{"compound": "SrFe4Sb12", "space_group": "Im-3", "method": "r²SCAN", "ΔEf [eV per atom]": -0.10}
{"compound": "Ti2SnO4", "space_group": "I41/a", "method": "r2SCAN+U+rVV10", "ΔEf [eV per atom]": -2.50}
{"compound": "rhombohedral Mn3MoO6", "space_group": "R-3", "method": "r2SCAN+U", "ΔEf [eV per atom]": -2.00}
{"compound": "CaIn2O2", "space_group": "Cm", "method": "r²SCAN", "ΔEf [eV per atom]": -1.87}
{"compound": "rhombohedral NaTi3N4", "space_group": "R-3m", "method": "r²SCAN", "ΔEf [eV per atom]": -1.60}
{"compound": "orthorhombic Cr3Fe3Ge2C", "space_group": "Amm2", "method": "r²SCAN", "ΔEf [eV per atom]": 0.13}
{"compound": "rhombohedral LuAg3Br6", "space_group": "R-3m", "method": "r2SCAN+rVV10", "ΔEf [eV per atom]": -0.96}
{"compound": "rhombohedral Ra2LaTaO6", "space_group": "R-3", "method": "r²SCAN", "ΔEf [eV per atom]": -3.32}
{"compound": "NiAuTe", "space_group": "P4/nmm", "method": "r2SCAN+rVV10", "ΔEf [eV per atom]": 0.08}
{"compound": "Cu3VO5", "space_group": "P2/c", "method": "r2SCAN+U", "ΔEf [eV per atom]": -1.34}
{"compound": "delafossite copper indium oxide", "method": "r2SCAN+U+rVV10", "ΔEf [eV per atom]": -1.41}
{"compound": "rhombohedral ordered Hf0.5Zr0.5Pd3", "space_group": "R-3m", "method": "r²SCAN", "ΔEf [eV per atom]": -0.85}
{"compound": "monoclinic Zn2InO4", "space_group": "P2/m", "method": "r²SCAN", "ΔEf [eV per atom]": -1.49}
{"compound": "Na4WO5", "space_group": "P21/c", "method": "r²SCAN", "ΔEf [eV per atom]": -2.17}
{"compound": "L12 Ni3Ge", "space_group": "Pm-3m", "method": "r²SCAN", "ΔEf [eV per atom]": -0.24, "measured": "formation enthalpy -117 kJ/mol"}
{"compound": "In2V2Te5", "space_group": "P-6m2", "method": "r2SCAN+rVV10", "ΔEf [eV per atom]": -0.43}
{"compound": "cubic Lu3RhO6", "space_group": "Ia-3", "method": "r2SCAN+rVV10", "ΔEf [eV per atom]": -3.09}
{"compound": "tetragonal barium sulfate", "space_group": "P4_2/mcm", "method": "r²SCAN", "ΔEf [eV per atom]": -2.26, "measured": "BaSO4 (Pnma): formation enthalpy -1473.2 kJ/mol (298 K)"}
{"compound": "ZnFeAuSe3", "space_group": "Cm", "method": "r2SCAN+rVV10", "ΔEf [eV per atom]": -0.35}
{"compound": "cubic Mo3Co2C", "space_group": "P4_132", "method": "r²SCAN", "ΔEf [eV per atom]": 0.06}
{"compound": "orthorhombic Sr2CrRuO6", "space_group": "Cmc2_1", "method": "r²SCAN", "ΔEf [eV per atom]": -2.40}
{"compound": "rhombohedral Sr7Sc6ZrO18", "space_group": "R-3", "method": "r²SCAN", "ΔEf [eV per atom]": -3.45}
{"compound": "triclinic Bi3NiO6", "space_group": "P-1", "method": "r2SCAN+U+rVV10", "ΔEf [eV per atom]": -1.28}
{"compound": "triclinic ZrRuF8", "space_group": "P-1", "method": "r2SCAN+rVV10", "ΔEf [eV per atom]": -2.99}